We ran RPBE//rev-vdW-DF2 on the (101) titanium trialuminide surface in I4/mmm (outer planes as cut: Ti/Al/Al/Al at depths of 0.0/0.9/1.8/2.6 Å, axes: 3.8 × 3.8 × 8.6 Å) (remark: not checked against measurements) and found that its work function is 3.0 eV.
We ran r²SCAN+rVV10//rev-vdW-DF2 on the (101) surface plane of rhodium silicide Rh2Si in Pnma (outer planes as cut: Rh/Rh/Rh/Si at depths of 0.0/0.2/0.4/0.7 Å, number 1 by rising energy of 2 such terminations, which differ deeper down, axes: 5.5 × 3.9 × 7.4 Å) (remark: not checked against measurements) and found that its work function is 4.6 eV.
When decohesion at a (111) layer of interstitial hydrogen atoms in germanium in Fd-3m (H coverage 3.58 atoms nm⁻² or 1 per 2 primitive 1×1 cells, no net cell charge, cleavage through a 2.46 Å interlayer gap, H on the relaxed free surface after separation) is calculated with r2SCAN, the work function (of the face with H) is 4.6 eV.
When the crystal surface cut parallel to the (5 -1 1) plane of nickel monoaluminide in Pm-3m (unreconstructed, vicinal to Al-ended (100), second lowest-energy edge termination in PBEsol at midway chemical potentials, whose least coordinated atom is Al with 6 neighbours, stoichiometric) is calculated with r²SCAN+rVV10 on rescaled PBEsol geometries (remark: not checked against measurements), the work function is 4.0 eV.